Computed values

At the r²SCAN on r²SCAN+rVV10 geometries level, an isolated slab of 6 cation layers cleaved from bulk rutile TiO₂ (P42/mnm) along the (110) plane (2×1 surface cell, unpassivated surfaces, 1 Ca_Ti and 1 V_O per 38 Å² supercell, dopants in the central layers of the slab) (remark: not checked against measurements) shows a solution energy (taking up rock-salt CaO and giving off rutile TiO2) of 1.498 eV per Ca and a magnitude of the change on doping in the vacuum-level step of 0.37 eV.
According to r²SCAN on r²SCAN+rVV10 geometries, an unsupported w-ZnO(101̄0) film (P6_3mc, 6 cation layers) (dopants in the surface cation layer: 1 Ca for Zn in a bare 2×1 cell of 34 Å²) (remark: not checked against measurements) has a solution energy (taking up rock-salt CaO and giving off wurtzite ZnO) of 0.084 eV per Ca and a change on doping in the vacuum-level step (face near the dopants minus far face) of -2.04 eV.
According to PBEsol on r²SCAN+rVV10 geometries, a freestanding (1̄11)-oriented monoclinic ZrO₂ (P21/c) thin film with a thickness of 6 cation layers (clean surfaces, 1 Ca substituting for Zr and 1 O vacancy per 44 Å² cell, dopants in the subsurface (second) cation layer) (remark: not checked against measurements; includes a move of the O vacancy to the surface) has a solution energy (taking up rock-salt CaO and giving off monoclinic ZrO2) of 0.417 eV per Ca and a change on doping in the vacuum-level step (face near the dopants minus far face) of -0.63 eV.